Calculated properties

body-centered tetragonal NbO₂ [I4₁/a], neutral niobium vacancy (site 2 of 2), Nb-rich limit, 48-atom supercell
functional: rVV10
remark: doubtful: it includes the strain energy of another functional's geometry
formation energy E_f: 2.9 eV

Zr3C2S [P63/mmc], neutral Zr vacancy (3-fold site), 48-atom cell, from the pure elements
functional: SevenNet-0 (machine-learned potential)
formation energy E_f: 4.2 eV

TiRu3P2 [Pmc21], neutral Ru vacancy (site 2 of 3), 24-atom cell, from the pure elements
functional: HSE06
remark: doubtful: it includes the strain energy of another functional's geometry
formation energy E_f: 2.9 eV

Al₅InSb₆ [Pm], neutral antimony vacancy (site 5 of 6), 24-atom supercell, referenced to the pure elements
functional: LDA
formation energy E_f: 3.5 eV

PtRhMo [I4mm], neutral antisite rhodium on the platinum sublattice, 27-atom supercell, referenced to the pure elements
functional: r2SCAN+SOC
remark: doubtful: it includes the strain energy of another functional's geometry
formation energy E_f: 0.2 eV

Bi₃Ca₅O₁₂ [P-62m], neutral calcium vacancy (9-fold site), 40-atom supercell, referenced to the pure elements
functional: PBEsol
formation energy E_f: 6.1 eV

Zn₂AgSc [Fm-3m], neutral silver vacancy, 32-atom supercell, referenced to the pure elements
functional: PET-OMAD-S (machine-learned potential)
formation energy E_f: 2.0 eV

ordered Cd₀.₂Zn₀.₈Se₀.₄Te₀.₆ [Cm], neutral selenium vacancy (next to 1 Cd and 3 Zn), 30-atom supercell, referenced to the pure elements
functional: r²SCAN
formation energy E_f: 3.3 eV

Pt₃Ir₃V₂ [P-6m2], neutral antisite platinum on the vanadium sublattice (site 2 of 2), 24-atom supercell, referenced to the pure elements
functional: r²SCAN
formation energy E_f: 2.6 eV

Tl₂ScRbI₆ [R3], neutral antisite rubidium on the thallium sublattice (site 1 of 2), 30-atom supercell, referenced to the pure elements
functional: PET-OMat-S+D3(BJ) (machine-learned potential)
formation energy E_f: -1.8 eV

Sn₄TiSe₁₀, neutral selenium vacancy (site 5 of 5) in a sheet, 30-atom supercell, referenced to the pure elements
functional: HSE06
remark: doubtful: it includes the strain energy of another functional's geometry
formation energy E_f: 1.4 eV

ordered Nb₂BSn₀.₅Ge₀.₅ [P-6m2], neutral antisite tin on the germanium sublattice, 32-atom supercell, referenced to the pure elements
functional: MACE-MPA-0 (machine-learned potential)
formation energy E_f: 0.7 eV

ordered W₀.₅Mo₀.₅ [R3], neutral antisite tungsten on the molybdenum sublattice (14-fold site), Mo-rich limit, 32-atom supercell
functional: LDA
remark: doubtful: it includes the strain energy of another functional's geometry
formation energy E_f: -0.2 eV

Ti₂KF₇ [Cmmm], neutral native titanium interstitial, 30-atom supercell, referenced to the pure elements
functional: r²SCAN
remark: doubtful: the cell may not be fully relaxed
formation energy E_f: 1.7 eV

CuS₂ [R-3m], neutral copper vacancy, Cu-rich limit, 24-atom supercell
functional: HSE06
remark: doubtful: it includes the strain energy of another functional's geometry
formation energy E_f: 1.0 eV

FeCoNi4S8 [I-4m2], neutral S vacancy (next to 1 Fe and 3 Ni), 28-atom cell, from the pure elements
functional: PBEsol
formation energy E_f: 2.6 eV

NiCu5Al2 [P4/mmm], neutral Al vacancy (next to 8 Cu and 4 Ni), 32-atom cell, from the pure elements
functional: r²SCAN
formation energy E_f: 2.6 eV

Cd5Zn3Se2Te6 [R3m], neutral Se interstitial, 48-atom cell, from the pure elements
functional: r2SCAN+SOC
remark: doubtful: it includes the strain energy of another functional's geometry
formation energy E_f: 0.8 eV

In7AlP4As4 [Pm], neutral Al-on-P antisite (site 3 of 4), 32-atom cell, from the pure elements
functional: r²SCAN
remark: doubtful
formation energy E_f: 2.5 eV

Al₂Ga₅As₇ [Imm2], neutral antisite arsenic on the gallium sublattice (site 3 of 3), 28-atom supercell, referenced to the pure elements
functional: HSE06
remark: doubtful: it includes the strain energy of another functional's geometry
formation energy E_f: 2.4 eV

MoTi₇CN₃ [Cm], neutral native molybdenum interstitial, 36-atom supercell, referenced to the pure elements
functional: PET-OMat-S (machine-learned potential)
formation energy E_f: 3.7 eV

Pd2Ni3GeSi3 [Amm2], neutral Ge vacancy, 36-atom cell, from the pure elements
functional: PET-OMat-S (machine-learned potential)
formation energy E_f: -0.4 eV

Al₂W₃Zr₃C₄ [P3m1], neutral antisite tungsten on the zirconium sublattice (site 3 of 3), 48-atom supercell, referenced to the pure elements
functional: PBEsol
formation energy E_f: 2.5 eV

CuCsSe [Cmcm], neutral native cesium interstitial, 36-atom supercell, referenced to the pure elements
functional: r²SCAN
formation energy E_f: 1.0 eV